Q: What does r2SCAN give for monoclinic barium iridate (C2/m) (element: Ir)?
A: The range of ¹⁹³Ir isomer shifts across sites is 0.37 mm/s.